Simulation summary

At the HSE12s level, GaLuB2O6 (R-3, #148) shows a calculated energy gap of 7.29 eV.